crystal & space group & case & theory & N↑ − N↓ summed over all Ba atoms [electrons] & N↑ − N↓ summed over all Hf atoms [electrons] & N↑ − N↓ summed over all O atoms [electrons] & N↑ − N↓ summed over all Sn atoms [electrons] \\
\hline
monoclinic HfO2 & P21/c & Ba on Hf's site next to Sn on Hf's site, charge -1, spin 1/2, about C1 symmetry & r²SCAN on HSE06 geometries & 0.02 & -0.02 & 1.00 & 0.00 \\